Calculated properties

PrRh2Si2 (space group I4/mmm) | r²SCAN | bulk modulus: 144 GPa